DFT results

With DFT-r2SCAN, we obtain for substitutional platinum on the aluminum site in Al1 C1 Ta2 (P6₃/mmc) a magnetic moment on the Pt atom of 0 Bohr magnetons, a trace of the relaxation volume tensor of 2.1 Å^3, a closest Pt-Al contact of 2.78 Å and a closest Pt-Ta contact of 2.83 Å.